DFT results

| compound | case | method | remark | transition level above valence band of amorphous In3GaZn2O8 (+5/+4) [eV] | transition level above valence band of amorphous In3GaZn2O8 (+4/+3) [eV] |
|---|---|---|---|---|---|
| near-interface N_O plus H in an a-HfO2/a-In3GaZn2O8 stack | 0.5 angstroms inside the In3GaZn2O8 (amorphous) from interface 1 | DFT-HSE06 | one site in one model; a metastable level; the glass itself may hold the carrier; the passivant doesn't stay bonded at the defect; a nearby site is lower; a lower state of another sort isn't counted; includes a wider rearrangement of the stack; this method missed its lab check | 1.31 | 1.90 |